DFT results

Q: What does HSE06 on r2SCAN+rVV10 geometries give for a free-standing (100) film of 6 cation layers cut from polar orthorhombic (Pca21) Hf0.5Zr0.5O2 (polar axis c, Hf and Zr in alternate planes, with 2 × (O replaced by NH) on each face per 26 Å² cell) (remark: this method missed its lab check; sensitive to the arrangement of H; the k-mesh can miss a band edge)?
A: The ionisation energy from the bulk band edge (polarisation's positive face) is 6.46 eV and the bulk-based ionization potential (IP) of the negative polar face is 6.64 eV.

Q: What does r2SCAN on HSE06 geometries give for a pair made of a vacant silicon site and a hydrogen interstitial defect (Va_Si–H_i) in beta-carborundum (3C polytype, charge -1, spin 1, about C3v symmetry, nucleus: C with 1 H at 1.10 Å and 3 Si at 1.86 Å, 3.31 Å from the atom with the most spin) (remark: in a test radical the isotropic part was over 25% off the all-electron value)?
A: The ¹³C Fermi contact term a is -4.82 MHz and the anisotropic ¹³C HFC A_aniso (A∥ = A_iso + 2A_aniso) is -0.05 MHz.

Q: What does GGA-PBEsol give for polar orthorhombic (Pca21) HfO2 with La on 3.12% of the cation sites and Nb on 3.12% of the cation sites (stress-free, one quasi-random Hf30LaNbO64 cell, uniform polarization reversal through the tetragonal structure) (remark: not checked against measurements)?
A: The ferroelectric switching barrier is 66.9 meV per formula unit, the total energy change on polarization reversal with the dopant configuration frozen is -3.5 meV per formula unit and the spontaneous polarisation along c, taken as half the switched charge is 53.5 μC/cm².

Q: What does GGA-PBEsol give for sodium hopping between interstitial positions in disilicon dinitride oxide (Cmc21, #36) (path: the lowest for long-range travel along one line, charge +1) (remark: not checked against measurements)?
A: The lowest eigenvalue of the saddle-point elastic dipole tensor relative to the orientation-averaged ground state (positive for lattice expansion) is 0.5 eV, the intermediate principal value of the saddle-point elastic dipole tensor relative to the orientation-averaged ground state (positive = expansive) is 0.6 eV and the largest principal value of the saddle-point elastic dipole tensor relative to the orientationally averaged ground-state dipole tensor (positive for lattice expansion) is 7.9 eV.

Q: What does ωB97M-V//r2SCAN+rVV10 give for the reaction O-SiH2(NEt2)* + H2O → O-SiH2(OH)* + HNEt2 (co-reactant's ligand exchange; following O-H* + SiH2(NEt2)2 → O-SiH2(NEt2)* + HNEt2; the grafted Si is bonded to one O of the surface) on OH-terminated amorphous InGaZnO4 (6.9 OH/nm²) (in-plane supercell area 1.16 nm²) (remark: r2SCAN+rVV10 missed its lab check on barriers; a lower path may exist; one patch of a glass that a learned potential made)?
A: The E_a (relative to the adsorbed state) is 0.83 eV, the energy of the transition state above the separated reactants is 0.05 eV, the reverse activation energy from the adsorbed products is 1.07 eV and the overall activation energy, largest rise from any state to a later one, with desorption included is 0.83 eV.

Q: What does HSE give for V_O near the a-HfO2/a-InGaZnO4 interface (layer: amorphous HfO2, distance from interface 1: 4.3 Å, bonded atoms: 3 Hf) (remark: one site in one model)?
A: The M_tot (spin) for charge state +2 is 0.00 Bohr magnetons and the closest Hf–Hf distance across the vacancy at charge +2 is 3.59 Å.

Task: estimate the HSE06-D3(BJ)//r2SCAN+rVV10 result for an inhibitor layer of butanoic acid (bound by nPrCOOH + NH2* → C4H7O2* + NH3) on a-Si3N4 with an areal density of 4.3 per nm² for NH2 and 4.3 per nm² for NH (in-plane cell area 1.16 nm²) (remark: r2SCAN+rVV10 missed its lab check on layers' densities and losses; one patch of a glass that a learned potential made; the slab has a lower form).
Answer: saturation packing density, limited by available sites or by a loss of over 0.6 eV in energy gain relative to the first molecule 4.3 molecules per nm²

Q: What does LAK on r2SCAN geometries give for an O atom (bonded to 2 In, 1 Ga and 1 Zn; 2.79 Å from the defect) at interstitial H (charge -1; as a hydroxyl; nearest metals Zn at 2.4 Å, Zn at 2.4 Å, In at 2.7 Å, In at 2.7 Å and Ga at 2.7 Å) in amorphous In-Ga-Zn oxide (In:Ga:Zn = 5:1:3) (remark: such values missed their lab check; a learned potential made the glass; it may ionize in a larger cell; metals trap two of the electrons, and in HSE06 such forms are almost never as stable as charge +1; the sign means little, as η is near 1)?
A: The ¹⁷O C_Q is -1.36 MHz.

Q: What does rev-vdW-DF2 give for an ordered monolayer of the alkyne C20H38 (R-C≡CH → RCC* + ½ H2, R = octadecyl) on bare Cu(100) (4.51 molecules per nm², 2 per cell) (remark: this kind of calculation missed its lab check)?
A: The z_max(molecules) − z_max(uncoated surface), excluding H atoms is 19.8 Å.

Q: What does LAK on r2SCAN geometries give for an In atom (neighbours O at 2.06, 2.08, 2.08, 2.18 and 2.22 Å; nearest metal Zn at 2.94 Å; 6.5 Å from the defect) at an O vacancy holding one H (charge 0; as H on metal; the missing O was bonded to 1 In and 2 Zn; nearest metals Zn at 1.8 Å, In at 2.2 Å, Zn at 2.5 Å, Zn at 2.8 Å and Zn at 3.0 Å) in amorphous In-Ga-Zn oxide (In:Ga:Zn = 1:3:6) (remark: a learned potential made the glass; it may ionize in a larger cell; this form is never the stable one in HSE06)?
A: The N_s↑ − N_s↓ in the atom's PAW sphere is 0.003 electrons, the p-orbital spin population in the atom's PAW sphere is 0.000 electrons and the d spin density integrated over the atom's PAW sphere is 0.000 electrons.

Q: What does r2SCAN with semicore states give for an In atom (bonded to 5 O at 2.11 to 2.22 Å) in amorphous indium gallium zinc oxide with an atomic ratio of In:Ga:Zn = 2:1:1 (defect-free quenched configuration #5) (remark: such values missed their lab check, which had only other elements; a learned potential made the glass)?
A: The ¹¹⁵In nuclear quadrupole coupling constant (C_Q) is -184 MHz.

Task: estimate the r²SCAN result for a carbon interstitial defect (C_i) in gold dialuminide (Fm-3m, #225) (energetically preferred site, C with 4 Al and 1 Au neighbors).
Answer: C Bader charge -2.38 e and C Bader volume 18.2 Å³

Q: What does r2SCAN+rVV10 give for P21/c monoclinic Hf0.5Zr0.5O2 with 3.12% Al and 3.12% Y cation-site substitution and 1.56% compensating O-site vacancies (cell and ions relaxed to zero stress, single Hf15Zr15AlYO63 SQS cell)?
A: The mean Born effective charge on Al atoms is 3.35 e, the mean Born effective charge on Hf atoms is 5.14 e, the mean Born effective charge on Zr atoms is 5.22 e, the mean Born effective charge on Y atoms is 3.95 e and the mean Born effective charge on O atoms is -2.58 e.

Q: What does r2SCAN+rVV10 give for Al(CH3)3 adsorbed on the bare MgO(100) surface (molecular adsorption, coverage 0.71 nm⁻²)?
A: The adsorbate net charge from Bader analysis is -0.06 e and the E_vac(after adsorption) − E_vac(before adsorption) is 0.49 eV.

Task: estimate the HSE result for hafnium-site chromium (Cr_Hf) in monoclinic hafnium(IV) oxide (charge -1, spin 3/2, about C1 symmetry, nucleus: Cr with 6 O at 1.92 to 2.23 Å, part of the defect and with the most spin) (remark: not checked against measurements).
Answer: ⁵³Cr quadrupole coupling constant 5.13 MHz and nuclear quadrupole coupling asymmetry η 0.32

Q: What does r2SCAN-D4//ωB97X-D3(BJ) give for the electron-impact fragmentation of Al(OAc)3 gas into the positive ion Al(OAc)2⁺ and the negative ion OAc⁻ (remark: not checked against measurements)?
A: The minimum energy thermochemically required for the reaction at 0 K is 8.26 eV.

Task: estimate the optB88-vdW//rev-vdW-DF2 result for the surface reaction CCHCHCHCHC_ads → CCHCHCCHC_ads + H_ads on single-crystal Ru(0001) (remark: not checked against measurements).
Answer: reaction energy with each species adsorbed separately -0.17 eV

Q: What does rev-vdW-DF2 give for TaCpN(CO) adsorbed on N-terminated ε-TaN(10-11) (remark: this method missed its lab check)?
A: The formation energy relative to Ta(s), CH4(g), H2O(g), NH3(g) and H2(g) is 3.28 eV.

Task: estimate the HSE06 on r2SCAN geometries result for an O atom (bonded to 2 Ga and 1 Zn; 2.76 Å from the defect) at an O vacancy (charge 0; the missing O was bonded to 2 Ga and 1 Zn; nearest metals Ga at 1.4 Å, Ga at 1.6 Å, Zn at 1.7 Å, Zn at 3.3 Å and Zn at 3.4 Å) in amorphous Ga-Zn-O with Ga:Zn = 1:5 (remark: such values missed their lab check; a learned potential made the glass).
Answer: ¹⁷O C_Q 5.36 MHz

Q: What does DD-r2SCAN give for a substitutional rhodium dopant (Rh_Si) in elemental silicon-I (net magnetization 0 μB (q = +1), 1 μB (q = 0)) (remark: such barriers missed their lab check, and real ones can be far lower)?
A: The Marcus barrier for electron capture in charge state +1 is 0.27 eV, the ΔE_b for hole capture, q = 0 (classical, from potential energy curves along the configuration coordinate) is 0.40 eV and the hole capture barrier from Marcus theory (initial charge state 0) is 0.25 eV.

Q: What does GGA-PBEsol give for Zr5Pt3 (P63/mcm) (r2SCAN structure)?
A: The product of bulk resistivity and electron mean free path for current along a, with constant mean free path is 24.6 ×10⁻¹⁶ Ω m², the c-axis ρ₀λ figure of merit in the constant-mean-free-path approximation is 9.19 ×10⁻¹⁶ Ω m² and the resistivity-mean free path product ρλ in the constant-λ approximation (from the orientationally averaged conductivity) is 15.8 ×10⁻¹⁶ Ω m².

Q: What does ωB97M-V/SMD//B3LYP-D4 give for the aqueous cleavage of the Si-O bond of Si(OSi(OH)3)2F-OSi(OH)3 (a cluster model of SiO2) by water (helped by H3PO4) (3 additional explicit water molecules, 1 M etchant, associative mechanism) (remark: this method missed its lab check)?
A: The ΔG_RC relative to isolated reactants (T = 25 °C) is 11.2 kJ mol⁻¹, the free energy of intermediate 1 (adduct) at 25 °C with respect to the separated reactants is 53.5 kJ mol⁻¹, the ΔG of the second intermediate vs. separated reactants (adduct, 25 °C) is 66.7 kJ mol⁻¹, the Gibbs energy ΔG at 25 °C of the third intermediate (an adduct) referenced to infinitely separated reactants is 57.9 kJ mol⁻¹, the ΔG‡ of TS4 (Si–O bond scission) measured from the separated reactants at 25 °C is 57.9 kJ mol⁻¹ and the ΔG(separated reactants → product complex) at 25 °C is 42.4 kJ mol⁻¹.

Q: What does DLPNO-CCSD(T)/CBS//B3LYP-D4 plus ωB97M-V/SMD solvation with no outer waters give for the aqueous complexation reaction [Ga(NH3)4(H2O)2]3+ + NH3 = [Ga(NH3)5(H2O)]3+ + H2O (remark: the same calculation in ωB97M-V/SMD missed its lab check; the method's mean absolute error on like measurements is 9.5 log units)?
A: The log10 of the complex formation constant at 25 °C is 5.4.

Task: estimate the PBE0-D3(BJ)/SMD//B3LYP-D4 result for Si–O bond cleavage in Si(OH)3-OSiH3 (a cluster model of SiO2) by H2PO4⁻ in aqueous solution (1 M etchant, 3 more waters treated explicitly, associative channel, distinct from the lowest-lying path found) (remark: this method missed its lab check).
Answer: effective activation Gibbs energy at 25 °C (maximum rise above the lowest preceding minimum, reactants included) 63.5 kJ mol⁻¹